Pd₂LaB₂C (space group I4/mmm) was studied in WC, where its formation energy equals -0.55 eV/atom.
Hf₃Se₄Te₂ (space group P3̄m1) was studied in r²SCAN+rVV10, where its formation energy equals -1.35 eV/atom.